DFT results

Ba3Cu2 (#187) by DFT-r2SCAN => V/N 41.8 A^3/atom
CsRbBr4Cl2 (#31) by r2SCAN+rVV10 => V/N 33.6 A^3/atom
KLi2Zn2Si2 (#166) by DFT-r2SCAN => V/N 20.3 A^3/atom
RuIr3B (R3m) by DFT-r2SCAN => V/N 12.6 A^3/atom
CsGaH4 (#160) by DFT-r2SCAN => V/N 20.1 A^3/atom
Na3TbTl4 (#155) by DFT-r2SCAN => V/N 26.2 A^3/atom
In2AlAsTe3 (#6) by DFT-HSE06 => V/N 32.6 A^3/atom
Na3TmTl4 (#229) by DFT-r2SCAN => V/N 25.6 A^3/atom
Al2TeS4 (#12) by r2SCAN+rVV10 => V/N 23.2 A^3/atom
KBaP (#189) by DFT-r2SCAN => V/N 32.9 A^3/atom
Ba(N3)2 (#97) by DFT-r2SCAN => V/N 17.2 A^3/atom
LiIrS2 (#164) by DFT-r2SCAN => V/N 15.9 A^3/atom